DFT results

Task: estimate the PBEsol result for Zr substituting for Ni at the Σ3 (111)[1-10] symmetric tilt grain boundary in NiAl with the CsCl structure (0.57 nm² per solute atom) (remark: not checked against measurements).
Answer: lowest segregation energy, referenced to a substitutional site in bulk NiAl (negative values favour segregation) -0.82 eV